Simulation summary

Q: What does PBEsol+U give for Hf substituting for Sn in CuCrSnS4 [Imma] (1 in 4)?
A: The total spin moment per cell is 0.001 μ_B and the largest atomic spin magnetic moment is 3.103 μ_B.

Q: What does DFT (PBEsol) give for a neutral F interstitial in BeSO4 [I-4] (30-atom cell)?
A: The total spin moment per cell is 1 μ_B and the largest atomic spin magnetic moment is 0.160 μ_B.